Simulation summary

Within transition-state theory on optB88-vdW//r²SCAN+rVV10, the reaction MoCl5 → MoCl4* + Cl* at a full inhibitor layer of 1-hexyne (bound by BuCCH → C6H9* + ½ H2; 5.4 per nm²) on bare W(110) (1.48 nm² cell, gas at 10 Pa) (remark: not checked against measurements; an unconfirmed saddle; the top may be a constrained point on the way into the layer; with estimated vibrations) is found to have a log10 of the reverse rate constant in s⁻¹ (400 °C) of 7.8.

The reaction O-H* + WOCl4 → O-WOCl3* + HCl on amorphous Al2O3 with 7.2×10¹⁴ OH/cm² (1.11 nm² surface unit cell, gas-phase pressure of 10 Pa) was studied in transition-state theory on ωB97M-V//r²SCAN+rVV10 (remark: r2SCAN+rVV10 missed its lab check on sticking probabilities; a higher saddle may lie on the way; one patch of a glass that a learned potential made; other bonds change too; the slab has a lower form), where its log10 of the reverse rate constant in s⁻¹ (250 °C) equals 6.4 and its log10 of the reaction probability per collision (250 °C) equals 0.0.